{"compound": "Hf2Pt3Ru3", "space_group": "Pmmm", "method": "MACE-MPA-0 (machine-learned potential)", "Hill shear modulus [GPa]": 102.5, "VRH Young's modulus [GPa]": 268.0, "νH": 0.308, "longitudinal wave speed cL in a polycrystal [km s⁻¹]": 4.756, "polycrystalline transverse sound velocity [km s⁻¹]": 2.506, "Debye temperature from elastic constants [K]": 332.2}
{"compound": "CuSbSr2", "space_group": "Fm-3m", "system": "lattice parameters set to Sr2AuSb values", "method": "DFT (PBEsol)", "Hill shear modulus [GPa]": 22.96, "VRH Young's modulus [GPa]": 56.65, "elastic stiffness constant C11 [GPa]": 73.16, "elastic stiffness constant C12 [GPa]": 16.55, "elastic stiffness constant C44 [GPa]": 19.96}
{"compound": "Ir2Mn", "space_group": "C2/m", "method": "MACE-MPA-0 (machine-learned potential)", "remark": "not the ground state", "Hill shear modulus [GPa]": 128.0, "VRH Young's modulus [GPa]": 311.1, "νH": 0.215, "longitudinal wave speed cL in a polycrystal [km s⁻¹]": 4.459, "polycrystalline transverse sound velocity [km s⁻¹]": 2.686, "Debye temperature from elastic constants [K]": 369.5}
{"compound": "CrF6Pb", "space_group": "Fm-3m", "method": "MACE-MPA-0 (machine-learned potential)", "Hill shear modulus [GPa]": 20.78, "VRH Young's modulus [GPa]": 51.29, "elastic stiffness constant C11 [GPa]": 98.58, "elastic stiffness constant C12 [GPa]": -1.09, "elastic stiffness constant C44 [GPa]": 10.50, "νH": 0.234}